DFT results

NiAs-type MgPo by HSEsol → theoretical band gap 0.94 eV
FrAs₄O₆Cl [P6/mmm] by DD-r²SCANH with spin-orbit coupling → theoretical band gap 6.01 eV